DFT results

According to GGA-PBEsol, InBN2 in #156 (remark: doubtful) has a static dielectric constant κ of 24.3. At the GGA-PBE level, CsScMo2O8 in #164 shows a lowest zone-centre optic mode frequency (negative when imaginary) of 36.33 cm⁻¹. According to PBE+D3(BJ), 1T-PtSe2 in P-3m1 (-2.4% uniaxial strain along [1-100]) has a computed band gap Eg of 0.00 eV. In experiments on PtSe2 (1T, P-3m1), the band gap is 0.62 eV (film, bilayer, scanning tunneling spectroscopy). At the GGA-PBEsol level, IrPtCu6 in #187 shows a crystal density of 13.02 g/cm3, a mean distance to the closest neighbouring atom of 2.562 Å, a lattice constant a of 5.187 Å, a length of lattice vector c of 4.207 Å and a mean bond length between the Ir site and its 12 nearest neighbours of 2.588 Å. At the RPBE level, TiSiC2 in #186 shows a me* of 0.38 m₀. At the GLLB-SC level, ordered Sn0.5Ge0.5O2 in #65 (-1% biaxial strain in the (001) plane) shows a computed minimum vertical band gap of 2.541 eV. According to r2SCAN+D3(BJ), beta-Ge3N4 in #176 (+2% biaxial strain in the (0001) plane) (remark: doubtful) has a hole conductivity effective mass (directional harmonic mean) of 2.909 m₀. According to rev-vdW-DF2, PdTe2 in Pa-3 has a crystal density of 8.185 g/cm3, a mean distance to the closest neighbouring atom of 2.744 Å, a lattice constant a of 6.645 Å and a mean bond length between the Te site and its 3 nearest neighbours of 2.744 Å. Experiment gives PdTe2 (Cd(OH)2 (C6) type, P-3m1) a density of 8.3 g/cm³ (single crystal, X-ray density). At the GGA-PBEsol level, Cd2HgF6 in P-3m1 (+3% biaxial strain in the (0001) plane) (remark: doubtful) shows a hole conductivity effective mass (directional harmonic mean) of 7.810 m₀. According to MACE-MPA-0 (machine-learned potential), V2Se2Te in #160 (remark: doubtful: it includes the strain energy of another functional's geometry) has a formation energy per atom of -0.46 eV/atom. At the GGA-PBE level, CsHg4As3 in #123 (on the lattice of CsCd4As3) (remark: without LO-TO splitting) shows an ω_max(Γ) of 146 cm⁻¹. According to non-SCC DFTB (tight binding), SiO2 in #9 (+3% uniaxial strain along [010], other dimensions held) has a strain energy Es of 2.313 meV atom⁻¹ and an applied uniaxial stress (σ > 0 for tension) of 1.638 GPa.